Calculated properties

- Rb2CaMgAs2 (P-4m2), on the lattice of Rb2CaMgSb2: r²SCAN lowest optical phonon at the zone centre (negative if imaginary) 45.75 cm⁻¹
- trigonal Mg2SnTe3 (P-3m1, no. 164): rev-vdW-DF2 formation energy -0.6 eV/atom
- trigonal Y3AsBi2 (P-3m1, no. 164): r²SCAN lowest optical phonon at the zone centre (negative if imaginary) 71.28 cm⁻¹
- monoclinic Li2YAlSe2S2 (C2, no. 5): HSE06 computed band gap 3.8 eV
- rhombohedral Zr6AlN (R-3, no. 148): PBEsol lowest optical phonon at the zone centre (negative if imaginary) 81.05 cm⁻¹, resistivity from phonons at 300 K (in the basal plane) 90.65 μΩ cm, resistivity from phonons at 300 K (along c) 77.78 μΩ cm, electron-phonon coupling constant λ 0.539, electrons' mean free path at 300 K 2.090 nm
- tetragonal TiIrRhIn (I-4m2, no. 119), -1% biaxial strain parallel to (001): r²SCAN lattice constant a 4.177 Å, lattice constant c 7.079 Å, density 12.31 g/cm³, mean distance to the nearest neighbour 2.738 Å, shortest distance from Ti to its first shell of neighbours 2.738 Å, longest distance from Ti to its first shell of neighbours 2.954 Å
- orthorhombic La4O4TeS (Cmmm, no. 65): HSE06 computed smallest direct gap 3.425 eV, hole mass (harmonic mean over directions) 0.643 m_e, shear modulus (Hill average) 28.45 GPa, Young's modulus (Hill average) 75.69 GPa, Poisson's ratio (Hill average) 0.330, longitudinal speed of sound in a polycrystal 4.278 km/s
- rhombohedral AlBAs2 (R3m, no. 160), pressurized to 5 GPa: r²SCAN volume 17 Å³/atom